First-principles data

At the HSE06 level, a Ge dangling bond bonded to two Si atoms and one Ge atom near the interface between SiO2 and fully relaxed Si0.75Ge0.25(001) (in the Si0.75Ge0.25, 1.4 Å away from interface 1) (remark: one site in one model) shows a total spin moment in charge state +1 of 0.00 Bohr magnetons, a d(Ge–Si), shortest bond of the Ge atom, q = +1 of 2.339 Å and a q_IAO(Ge), charge state +1 of 0.22 e.

At the RPBE//rev-vdW-DF2 level, the reaction SiH3I* → SiH3* + I* on Mo(321) (remark: it probably has a faster way to split; no saddle, as the path falls straight to the products; a reactant or product has no intact minimum) shows an Ea,app along the proposed path (gas-phase reactant as reference) of -1.29 eV.